1. BaIn2As2 (P2/m, No. 10): r2SCAN largest principal value of the r2SCAN BTE lattice thermal conductivity tensor at 300 K 3.29 W/m·K
2. ZnBe3Se4 (P-43m, No. 215): r2SCAN largest principal value of the r2SCAN BTE lattice thermal conductivity tensor at 300 K 28.81 W/m·K
3. NaP2 (C2/m, No. 12): r2SCAN largest principal value of the r2SCAN BTE lattice thermal conductivity tensor at 300 K 6.97 W/m·K
4. Sr4SbI5 (C2/m, No. 12): r2SCAN+rVV10 largest principal value of the r2SCAN BTE lattice thermal conductivity tensor at 300 K 1.25 W/m·K